Formula; Symmetry; System; Theory; Theoretical band gap [eV]
ordered AlP0.5As0.5; P3m1, No. 156; -; optB88-vdW; 1.41
ordered TaAs0.5P0.5; Imm2, No. 44; [010] axis strained uniaxially by +1%; RPBE; 0.00
HfPtS4; P2/m; -; DFT-PBE; 0.68
CNVZr; R3m, No. 160; -; DFT (LDA); 0.00